Calculated properties

rhombohedral Bi₂PoTe₂ [R-3m, no. 166]
functional: r²SCAN+rVV10
calculated direct band gap: 0.50 eV

tetragonal CoNaO₄Ta [P4₁22, no. 91]
functional: r²SCAN+U
calculated direct band gap: 3.55 eV